Compound; Symmetry; Functional; Colour CIELAB (L*); Colour CIELAB (a*); Colour CIELAB (b*); Colour CIELAB (C*)
PdGa₄Al; I4/mcm; r2SCAN meta-GGA; 87; 0.00; -2; 2